Calculated properties

EV93 predicts that K$_{6}$Na$_{6}$BiAs$_{3}$ (Cm) (constrained to the K$_{6}$Na$_{6}$BiSb$_{3}$ lattice) (remark: doubtful: the gap is so narrow that the bands may be crossed or inverted) has a calculated min. direct gap of 0.130 eV.
DFT-PBEsol predicts that Au$_{2}$ZnSiS$_{4}$ (Pc) has a harmonic average of the effective mass of holes over crystal directions of 0.765 m_0.